First-principles data

compound & space group & system & method & remark & result & expt. \\
\hline
RbZnCl3 & P63/mmc & - & optB88-vdW & - & elastic stiffness constant C44 1.60 GPa; isotropic Poisson ratio (VRH) 0.363 & - \\
Ag₂Ti₃TeP₆O₂₄ & R3, rhombohedral & neutral P vacancy (V(P)) (site 2 of 2), periodic cell with 36 atoms & DFT-PBEsol & - & total spin moment per cell 1 μB; largest local spin magnetic moment μ_spin 0.325 μB & - \\
MgCd4ZnO6 & Cm & - & AM05 & doubtful: it includes the strain energy of another functional's geometry & ΔH_mix relative to Mg₅ZnO₆ (C2/m) and Cd₅ZnO₆ (C2/m) 25.25 meV per atom & - \\
Cu2InAlO4 & R-3m & - & DFT-PBEsol & without LO-TO splitting & highest Γ-point phonon frequency 748 cm^-1 & - \\
Pb₇S₆Se & C2/m, monoclinic & (100) face, d_slab = 8.6 Å & DFT-PBEsol & - & ionization potential (IP) 4.66 eV & - \\
Si₂GeSn & R3m, rhombohedral & (112̄0) face, 4.1 Å thick hydrogen-passivated film & DFT-r2SCAN & doubtful: it includes the strain energy of another functional's geometry & E_surf with the bulk solid and H₂ molecules as reference states 0.216 J m-2 & - \\
InGaPAs & Pm & Ge substituting for As (site 2 of 3), 1 in 6 & DFT-PBE & - & calculated ε(lowest unoccupied) − ε(highest occupied) 0.000 eV & - \\
NbGeCSi & P3m1, trigonal & (112̄0) face, d_slab = 5.5 Å & DFT-PBEsol & doubtful & density of states N(E) averaged over approximately EF ± 0.2 eV 0.335 states/eV per atom & - \\
TiNbB₂ & Pmn2₁, orthorhombic & - & DFT-PBEsol & doubtful: it includes the strain energy of another functional's geometry & formation enthalpy -0.85 eV/atom & - \\
antimony(III) selenide (Sb₂Se₃) & - & nanosheet & HSE06@PBE & - & ionization potential (IP) 5.42 eV & - \\
BaSrHfZrO₆ & Pmmm, orthorhombic & - & PET-OMat-S (machine-learned potential) & - & atomic volume 14.7 A^3/atom & - \\
rock-salt barium monoxide & - & (001) face, d_slab = 8.2 Å & DFT (LDA) & - & calculated smallest valence-to-conduction band gap at the same k-point 2.246 eV & bulk BaO (NaCl type, Fm-3m): smallest direct gap = 3.98 eV (single crystal, 2 K, direct gap at X point) \\
WMoN₂ & P6₃/mmc, hexagonal & C at the N position (C(N)), sublattice concentration 1/16 & DFT (LDA) & - & density of states N(E) averaged over approximately EF ± 0.4 eV 0.371 states/eV per atom & - \\
TaNbN₂ & P3̄m1, trigonal & (101̄0) face, d_slab = 10.0 Å & WC & - & vacuum work function 4.02 eV & - \\
La₄Se₃O₄ & Amm2, orthorhombic & Sb at the Se position (Sb(Se)) (13-fold site), sublattice concentration 1/9 & PW91 & doubtful & total spin moment per cell 0.333 μB; largest local spin magnetic moment μ_spin 0.117 μB & - \\
C1b MnPtSb & - & (110) face, d_slab = 4.4 Å & DFT-PBE & - & ⟨dNN⟩ 2.568 Å; vertical distance between the film's topmost and bottommost nuclei 2.554 Å; minimum distance between any two atoms 2.512 Å & - \\
GaSc3O6 & R-3 & neutral Ga vacancy, 40-atom cell & DFT-PBE & - & total spin moment per cell 3 μB; largest local spin magnetic moment μ_spin 0.315 μB & - \\
W3MoGeSi7 & Pmm2 & neutral Ge-on-W antisite (next to 1 Ge and 9 Si), 24-atom cell, from the pure elements & DFT-PBE & doubtful: it includes the strain energy of another functional's geometry & formation energy E_f 5.24 eV & - \\
wurtzite mercuric selenide & - & (112̄0) face, d_slab = 8.9 Å & DFT-PBE & - & calculated smallest valence-to-conduction band gap at the same k-point 0.829 eV & bulk HgSe (F-43m): band gap = 0.0 eV (zero-gap material) \\
B3 aluminium antimonide & - & - & MS2 & - & calculated smallest valence-to-conduction band gap at the same k-point 2.024 eV & smallest direct gap = 2.3 eV (zincblende, 0 K, at zone centre) \\
BiSb₃Se₄Te₂ & - & neutral Se vacancy (V(Se)) (site 3 of 4) in a sheet, periodic cell with 20 atoms & DFT-PBEsol & - & CBM depth below vacuum 4.64 eV & - \\
zinc-blende cadmium(II) selenide & - & (110) face, d_slab = 4.3 Å & DFT (LDA) & doubtful: it includes the strain energy of another functional's geometry & E_surf 0.38 J m-2 & - \\
HfZrV₂H₈ & R3̄m, rhombohedral & - & DFT (LDA) & doubtful & net spin moment 0.00 μB per atom & - \\
Pd₃PtS₄ & Fmmm, orthorhombic & - & PET-OMat-S (machine-learned potential) & - & formation enthalpy -0.41 eV/atom & - \\